Calculated properties

| formula | space group | case | theory | remark | result |
|---|---|---|---|---|---|
| UCo | I2₁3, no. 199 | Ni_Co, 1 of 16 replaced | BEEF-vdW | - | substitution energy E_sub 0.1 eV |
| CaRuCuSi₂(100) surface | I-4m2, no. 119 | 11.9 Å thick layer | r²SCAN+SOC | - | calculated energy band gap 0.0 eV |
| SrHfPt | P4/nmm, no. 129 | - | HSE06 | - | near-Fermi-level density of states (DOS, window half-width ≈ 0.4 eV) 0.728 states/eV per atom |
| La₂FeAlO₆ | C2/m, no. 12 | Zn_Al, 1 of 4 replaced | PBEsol | not the ground state | substitution energy E_sub 4.6 eV |
| NiAs-type scandium monotelluride | - | Cd_Sc, 1 of 24 replaced | r²SCAN | - | a-axis length 4.202 Å; c lattice constant 6.793 Å; average distance from the dopant site to its 6 nearest neighbors 3.051 Å; volumetric strain based on volume per atom 1.033 % |
| SrMnP | P4/nmm, no. 129 | P_Mn[0], 24-atom cell, μi = μi(pure element) | HSE06 | doubtful: it includes the strain energy of another functional's geometry | formation energy -0.2 eV |
| Ir3Rh | I4/mmm | (100) surface, 9.5 Å film | r²SCAN | - | near-Fermi-level density of states (DOS, window half-width ≈ 0.2 eV) 1.088 states/eV per atom |
| NaCrSe₂(11-20) surface | R3m, no. 160 | 7.4 Å thick layer | r²SCAN+rVV10 | - | CBM depth below vacuum 4.2 eV |
| ZrPdIn₅ | P4/mmm, no. 123 | Ni_Pd, 1 of 4 replaced | PBEsol | - | near-Fermi-level density of states (DOS, window half-width ≈ 0.4 eV) 0.484 states/eV per atom |
| PbCd₃Se₂Te₂ | Amm2, no. 38 | - | MS-PBEl | doubtful: it includes the strain energy of another functional's geometry | E_form -0.4 eV/atom |
| Fe₆Co | - | thin (11-20)-oriented layer, ≈10-Å-thick layer, film plane {321} in the underlying cubic frame, outermost Fe exchanged for Al | LDA | - | magnetic moment per atom 1.8 μB/atom |
| CaInF₆ | Fm-3m, no. 225 | - | vdW-DF3-opt1 | - | near-Fermi-level density of states (DOS, window half-width ≈ 0.2 eV) 1.700 states/eV per atom |
| Sc₃NiC₄(100) surface | Immm, no. 71 | 5.1 Å thick layer | r²SCAN | - | specific surface energy 2.3 J/m2 |
| Pb₄SnS₃Se₂(010) surface | Cm, no. 8 | 4.2 Å thick layer | vdW-DF-cx | - | calculated energy band gap 1.5 eV |
| ZrAgAl | Cmcm | (100) surface, 9.3 Å film | HSE06 | - | near-Fermi-level density of states (DOS, window half-width ≈ 0.2 eV) 0.401 states/eV per atom |
| CaCo₃B₂ | P6/mmm, no. 191 | Lu_Ca, 1 of 6 replaced | r²SCAN | - | near-Fermi-level density of states (DOS, window half-width ≈ 0.4 eV) 0.403 states/eV per atom |